Simulation summary

PBE+U run on orthorhombic Li2MnCoO3 (P212121) finished: lattice constant a = 5.985 Å, lattice constant b = 6.022 Å, lattice constant c = 8.495 Å
DFT-PBEsol run on tetragonal GeInSbS4 (I-4m2) finished: density = 4.773 g/cm³, mean distance to the nearest neighbour = 2.578 Å, lattice constant a = 5.395 Å, lattice constant c = 10.46 Å, mean distance from the In site to its 6 nearest neighbours = 2.653 Å
DFT-PBE run on hexagonal Cu5Pt3 (P-6m2) finished: density = 13.14 g/cm³, mean distance to the nearest neighbour = 2.455 Å, lattice constant a = 4.160 Å, lattice constant c = 7.611 Å, mean distance from the Pt site to its first shell of neighbours = 2.671 Å
DFT-PBEsol run on monoclinic InGaN2 (Cm), +0.5% uniaxial strain along [001] finished: energy relative to the unstrained cell = 0.170 meV/atom, uniaxial stress, positive in tension = 0.906 GPa